Task: estimate the scalar-relativistic r²SCAN result for the isolated neutral Ar–Pd diatomic system (lowest electronic state found).
Answer: highest occupied molecular orbital (HOMO) energy at r = 2 Å -4.67 eV, highest occupied molecular orbital (HOMO) energy at r = 2.2 Å -4.36 eV and highest occupied molecular orbital (HOMO) energy at r = 2.4 Å -4.16 eV

Q: What does r²SCAN+rVV10 give for a free-standing ZrO2 slab (parent phase: monoclinic P21/c, orientation: (010), cation layers: 6) (1×2 cell, bare) (remark: not checked against measurements)?
A: The magnitude of the in-plane cation–anion polar displacement at the film center is 0.046 angstrom and the size of the out-of-plane polar shift between the cation and anion sublattices in the middle of the film is 0.000 angstrom.

Task: estimate the r²SCAN+rVV10//rev-vdW-DF2 result for the dissociation of adsorbed AlH(CH3)Cl into adsorbed AlH(CH3) and Cl on the Al/Ir-terminated IrAl(110) surface (remark: the same calculation in rev-vdW-DF2 missed its lab check; a bond is so stretched that an adsorbate may be little more than its pieces).
Answer: E_TS − E_IS, with the adsorbed reactant as initial state 0.19 eV

Task: estimate the scalar-relativistic ωB97M-V result for an isolated pair of neutral Ni and Br atoms (lowest electronic state found, relative to the separate atoms) (remark: not checked against measurements).
Answer: pair interaction energy at an interatomic distance of 0.6 Å 868.5 eV, pair interaction energy at an interatomic distance of 0.7 Å 505.7 eV, pair interaction energy at an interatomic distance of 0.8 Å 292.2 eV, pair interaction energy at an interatomic distance of 0.9 Å 168.2 eV, pair interaction energy at an interatomic distance of 1 Å 99.98 eV and pair interaction energy at an interatomic distance of 1.1 Å 61.21 eV

Q: What does harmonic transition-state theory on RPBE//rev-vdW-DF2 give for hydrogenation of the surface acac ligand to Hacac* by CH3OH*, leaving CH3O*, on Ni(111) (Hacac: acetylacetone (enol), acac: acetylacetonate)?
A: The log10(k_f/s⁻¹) at 200 °C, per site at unit coverages is 8.7, the log10(k_f/s⁻¹) at 300 °C, per site at unit coverages is 9.3, the log10(k_f/s⁻¹) at 400 °C, per site at unit coverages is 9.7 and the log10 of the reverse rate constant in s⁻¹ at 300 °C, per site at unit coverages is 9.7.

Task: estimate the rev-vdW-DF2 result for the dissociation of adsorbed SiCl4 into adsorbed SiCl3 and Cl on the Co/Si-terminated CoSi2(110) surface (remark: this method missed its lab check; the saddle is mainly another motion than the bond's breaking).
Answer: E_TS − E_IS, with the adsorbed reactant as initial state 0.47 eV and E_TS relative to the gas-phase reactant 0.05 eV

Task: estimate the r²SCAN ΔSCF on r²SCAN+rVV10 geometries result for a Si atom (bonded to N and 3 C; one of 2 alike) of intact adsorbed SiMe3(NHSiMe3) on Ru(0001), with a quarter layer of O in hcp hollows (2×2) (coverage 0.99 per nm²) (remark: not checked against measurements; the hole is probably overscreened in this small cell).
Answer: core-level Si 2p3/2 binding-energy shift (relative to Si bonded to N and 3 C in gaseous SiMe3(NHSiMe3), after adding the adsorbate-free surface's work function) -0.19 eV and final-state (screening) part of the Si 2p3/2 shift (relative to Si bonded to N and 3 C in gaseous SiMe3(NHSiMe3), after adding the adsorbate-free surface's work function) -1.47 eV

Q: What does r²SCAN + T-matrix and Boltzmann transport give for a substitutional palladium dopant in cubic diamond (C) (charge -1, 3 unpaired electrons, no free-carrier scattering) (remark: this method missed its lab check on dopants that give free carriers; leaves out scattering by the defect's spin or reorientation)?
A: The threshold defect concentration (10% decrease in lattice thermal conductivity κ_lat, 300 K) is 1.4e+18 cm^-3 and the threshold defect concentration (50% decrease in lattice thermal conductivity κ_lat, 300 K) is 2e+19 cm^-3.

Task: estimate the r²SCAN with HSE06 band edges result for a substitutional tungsten impurity at the lead site in tetragonal TiPbO3 in P4mm.
Answer: ZPL (h⁺ capture at q = +2) 2.00 eV, lattice relaxation energy for hole capture by the +2 charge state 1.10 eV, average phonon energy ⟨ħω⟩ for hole trapping at a defect of charge +2 56 meV, classical hole capture barrier (q = +2) 0.19 eV and PL band width W(300 K) for hole capture by the +2 state 0.66 eV

Q: What does ωB97M-V/SMD//B3LYP-D4 give for the second transition state in the aqueous cleavage of the Si-O bond of Si(CH2NH2)(OH)2-OSiH3 (a cluster model of a low-k film or a silane's monolayer) by acid hydrolysis with H3O⁺ (3 further explicit waters, etchant at 1 mol/L, associative path; at this point: Si-O breaks and H transfer)?
A: The Si–O(leaving group) Wiberg bond index is 0.40, the IAO partial charge of the central Si is 1.79 e and the leaving O atom charge (IAO) is -0.92 e.

Task: estimate the transition-state theory on r²SCAN+rVV10 (no better than guessing on published processes) result for the initial uptake of tetrakis(dimethylamido)hafnium with no inhibitor on W(110), with half a layer of O in threefold hollows (2×1) versus amorphous HfO2 with 6.7 OH per nm² (precursor at 10 Pa) (remark: this method missed its lab check on sticking probabilities; first steps on ideal surfaces, not a film's selectivity; one patch of a glass that a learned potential made; this approach missed its lab check on selectivity; uptake on O-covered W may be too high).
Answer: log10 of the uptake rate on O-covered W over that on HfO2 (150 °C) 0.0, log10 of the uptake rate on O-covered W over that on HfO2 (250 °C) 0.0 and log10 of the uptake rate on O-covered W over that on HfO2 (350 °C) 0.0

Q: What does ωB97M-V//ωB97X-D3(BJ) give for bond cleavage in gaseous ZnH(NH2)⁻ yielding Zn(NH2)⁻ and a neutral H atom (remark: not checked against measurements; more diffuse functions might bind the anion more; the ion is at best metastable)?
A: The fragmentation energy at 0 K is 1.88 eV.

Q: What does RPBE give for the hcp Ru(0001) / C11b Re2Al(103) junction (listed from the bottom up, matched at 18:6 surface cells, strained by up to 2.8%, close-packed rows parallel) (remark: the same calculation in r2SCAN missed its lab check; an idealized interface; a lower structure may exist)?
A: The W_ad (Re2Al on Ru) is 4.41 J/m2.

Task: estimate the CCSD(T)//PBE0-D3(BJ) result for the gas-phase reaction Bi(OEt)3 + H2O → Bi(OH)(OEt)2 + EtOH (remark: not checked against measurements).
Answer: heat of reaction at 298 K (ΔH, negative if exothermic) 6.7 kJ/mol

Task: estimate the r²SCAN+rVV10 result for one In atom on a free-standing 1H-MoSe2 sheet missing one complete MoSe_6 trigonal prism (remark: this method missed its lab check; the empty opening is metastable).
Answer: E_b at the lowest-energy site, relative to the free atom (positive = bound) 5.71 eV, most favorable site energy measured from bulk indium -3.07 eV and most favorable site energy, adatom on the perfect sheet as reference -4.50 eV

Q: What does RPBE ΔSCF on r²SCAN+rVV10 geometries give for an S atom (bonded to 2 H, and to 2 Ru of the surface) of intact adsorbed H2S on clean RuAl(110) (coverage 1.00 per nm²) (remark: not checked against measurements; at best metastable, as a reacted form is lower)?
A: The ΔBE(S 2p3/2) vs. S bonded to 2 H in gas-phase H2S, after adding the work function Φ of the adsorbate-free surface is -1.39 eV.

Q: What does r²SCAN-D4//ωB97X-D3(BJ) give for the gas-phase dissociative electron attachment e⁻ + AsH2I → AsH2 + I⁻ (remark: not checked against measurements)?
A: The thermochemical threshold at 0 K is -0.96 eV.

Task: estimate the B3LYP-D4/C-PCM result for the first intermediate in the aqueous cleavage of the Si-Sb bond of SiH2(OH)-SbH2 (a cluster model of antimony-doped silicon) by F⁻ (3 further explicit waters, etchant at 1 mol/L, associative path; at this point: adduct).
Answer: d(Si–Sb) for the bond to the leaving group 3.150 angstrom, interatomic distance between Si and F in the new bond 1.683 angstrom and ∠(new ligand–central atom–leaving group) 172 °

Task: estimate the r²SCAN+rVV10 result for the reaction Si-O + HCl → Si-Cl + H-O of one molecule with one Si-O bond in amorphous SiO2 with one OH group per six Si atoms (Si36O75H6 model) (at one 1.59 Å bond picked as typical, with the attacked Si bonded to 4 O, and the leaving O to 2 Si at an angle of 172° to the bond) (remark: the glass is a bond-switching model; the attacked bond doesn't fully break).
Answer: zero-point energy (ZPE) contribution to the transition state energy, referenced to the isolated molecule and the empty glass 0.13 eV and ZPE correction to the reaction energy (from the gas-phase molecule and pristine glass) 0.15 eV

Q: What does RPBE//rev-vdW-DF2 give for MoO2Cl* → MoO2* + Cl* on Mo(321)?
A: The E_TS − E_IS, with the adsorbed reactant as initial state is 0.20 eV.

Q: What does scalar-relativistic Hartree-Fock give for the isolated neutral Si–Mn diatomic system (lowest electronic state found, spin-unrestricted) (remark: unlike r2SCAN's)?
A: The twice the total spin projection (2S_z) at 0.7 Å is 3, the twice the total spin projection (2S_z) at 0.8 Å is 3, the twice the total spin projection (2S_z) at 0.9 Å is 3, the twice the total spin projection (2S_z) at 1 Å is 5, the twice the total spin projection (2S_z) at 1.1 Å is 5 and the twice the total spin projection (2S_z) at 1.2 Å is 5.

Task: estimate the LAK + Landauer transport result for the Cu/TiN/Cu sandwich with fcc (111) metal and a 15-plane, N-terminated B1 TiN(111) interlayer (listed from the bottom up, matched at 13:9:13 surface cells, strained by up to 1%, each crystal's close-packed rows turned from the last one's by 14° then 14°, the two leads aligned) (remark: the same calculation in r2SCAN missed its lab check on sharp joins of pure metals; an idealized interface).
Answer: ASR (area-specific resistance) 3.10 fΩ m², average probability of electron reflection 77.6 % and areal Landauer conductance 0.2505 ×10¹⁵ S/m²

Q: What does rev-vdW-DF2//r²SCAN+rVV10 give for the reaction HfCp(NMe2)3 → C11H22HfN3* + H* (by C-H scission; HfCp(NMe2)3 = (cyclopentadienyl)tris(dimethylamido)hafnium) at a full inhibitor layer of pyridine (bound by pyridine → C5H4N* + ½ H2; 4.7 per nm²) on clean Cu(111) (1.48 nm² cell) (remark: not checked against measurements; the inhibitors move aside, over an unknown barrier)?
A: The apparent activation energy relative to the separated reactants is 2.27 eV, the activation energy E_a referenced to the adsorbed state is 2.82 eV and the ΔE_TS = E_TS(with inhibitor) − E_TS(without inhibitor), best site on each surface is 2.61 eV.

Q: What does B2GP-PLYP-D3(BJ)//ωB97X-D3(BJ) give for the gas-phase dissociative electron attachment e⁻ + Co(CO)2(NO)(NCMe) → Co(CO)2(NCMe) + NO⁻ (NCMe: acetonitrile) (remark: not checked against measurements; spin-contaminated)?
A: The thermochemical threshold at 0 K is 1.92 eV.

Q: What does r²SCAN+rVV10 give for antipolar orthorhombic Pbca ZrO2 with an yttrium cation fraction of 6.25% and a compensating oxygen-vacancy concentration of 1.56% of O sites (clamped to the polar phase's (001) plane at +1% biaxial strain, in its own lowest orientation, one quasi-random Zr30Y2O63 cell)?
A: The Y effective coordination number is 6.4, the average first-shell bond length of Y is 2.264 angstrom, the Zr effective coordination number is 6.7, the average first-shell bond length of Zr is 2.153 angstrom, the O effective coordination number is 3.4 and the average first-shell bond length of O is 2.155 angstrom.

Task: estimate the PBE0-D3(BJ)/SMD//B3LYP-D4 with no outer waters result for the aqueous conversion of [Fe(NO3)3(H2O)2] (pentagonal bipyramidal, sextet, ligand bound by 5 O) to [Fe(NO3)3(H2O)2] (dodecahedral, sextet, ligand bound by 6 O) (ligand, in any protonation state: nitrate) (remark: not checked against measurements).
Answer: standard ΔG at 25 °C 6.4 kJ/mol

Task: estimate the HSE06 on r²SCAN geometries (VASP) result for substitutional As on the C site at the (6,2) double Shockley stacking fault on the (0001) plane in SiC in P6_3mc (4H polytype, Zhdanov numbers counted towards the Si face, charge +1, relative to its cubic site in the bulk on the polar fault's lower-energy side) (remark: not checked against measurements; uncertain by about 0.01 eV from the potential step across the fault).
Answer: E_site at d = 0.9 Å from the fault center (cation-face side, cubic layer) 0.181 eV, segregation energy E_seg (negative if favorable) in locally cubic stacking, 1.6 Å from the fault center on the anion-face side 0.112 eV and segregation energy E_seg (negative if favorable) in locally cubic stacking, 4.1 Å from the fault center on the anion-face side 0.004 eV

Q: What does r²SCAN-D4//ωB97X-D3(BJ) give for the gas-phase dissociative ionization e⁻ + ZrMe(OMe) → Zr(OMe)⁺ + CH3 + 2 e⁻ (remark: not checked against measurements; a ground state's spin is unsure)?
A: The thermochemical threshold at 0 K is 8.62 eV.

Q: What does r²SCAN + Landauer transport give for the bcc Mo(110) / 7.2 O atoms per nm² / hcp Ru(0001) junction (listed from the bottom up, matched at 14:15 surface cells, strained by up to 1.4%, each crystal's close-packed rows turned from the last one's by 11°) (remark: this method missed its lab check on sharp joins of pure metals; an idealized interface)?
A: The ASR (area-specific resistance) is 1.47 fΩ m², the average reflection probability R for electrons incident from the lower Mo side is 61.4 %, the mean probability of electron backscattering into the upper Ru for incidence from that side is 72.7 % and the areal Landauer conductance is 0.4559 ×10¹⁵ S/m².

Task: estimate the r²SCAN ΔSCF result for the mean line of the regular Ti atoms inside the electrode in a stack of Ti3AlC(001)/a-HfO2/Ti3AlC(001) MIM structure (remark: one small model of the interface).
Answer: Ti 2p3/2 core-electron binding energy (CEBE) from the Fermi level, with one-line calibration to experiment 454.23 eV

Q: What does r2SCAN give for Ni2CaAs2 in I4/mmm (r2SCAN structure)?
A: The average Fermi velocity is 5.72 ×10⁵ m/s.

Task: estimate the r²SCAN+rVV10 result for Mg_5 cluster on monolayer WSe2 (lowest flat-lying form).
Answer: smallest Mg-Mg separation within the cluster 3.02 angstrom, distance to the nearest surface Se atom 2.94 angstrom, cluster charge by Bader (QTAIM) partitioning 2.34 e, net spin magnetization of the cluster by Hirshfeld partitioning 0.0 μ_B and cluster–support adhesion energy, E_adh (gas-phase cluster fixed in the adsorbed geometry as reference, positive for binding) 2.25 eV